{"formula": "SnSi5Ge6", "sg": "Pmm2", "case": "P substituting for Ge (site 4 of 4), 1 in 12", "xc": "GGA-PBEsol", "remark": "doubtful", "substitution energy E_sub [eV]": 0.11}
{"formula": "Ga2Al2As3Sb", "sg": "Pmm2", "case": "germanium substituting for antimony, on 1 of 4 sublattice sites", "xc": "GGA-PBE", "remark": "doubtful: it includes the strain energy of another functional's geometry", "substitution energy E_sub [eV]": 0.70}
{"formula": "WMoS2Te2", "sg": "P3m1", "case": "scandium substituting for tungsten, on 1 of 4 sublattice sites", "xc": "optB88-vdW", "remark": "doubtful: it includes the strain energy of another functional's geometry", "substitution energy E_sub [eV]": -1.52}
{"formula": "NaLiTaNbO6", "sg": "R3", "case": "cobalt substituting for lithium, on 1 of 4 sublattice sites", "xc": "GGA-PBE", "remark": "doubtful", "substitution energy E_sub [eV]": 4.10}
{"formula": "SrGaAl2As", "sg": "P3m1", "case": "silicon substituting for gallium, on 1 of 6 sublattice sites", "xc": "r²SCAN", "substitution energy E_sub [eV]": -0.18}
{"formula": "SnGe4Si", "sg": "P1", "case": "bismuth substituting for tin, on 1 of 6 sublattice sites", "xc": "MACE-MPA-0 (machine-learned potential)", "substitution energy E_sub [eV]": 0.51}
{"formula": "RbLi2H3", "sg": "P-3m1", "case": "Zn substituting for Li, 1 in 8", "xc": "r²SCAN", "substitution energy E_sub [eV]": 2.07}
{"formula": "1T-SnSe2", "case": "sulfur substituting for selenium, on 1 of 18 sublattice sites", "xc": "PBE+D3(BJ)", "substitution energy E_sub [eV]": -0.24}